First-principles data

- CrAl2Mo2C5 in R3m: DFT-r2SCAN formation energy 0.2 eV per atom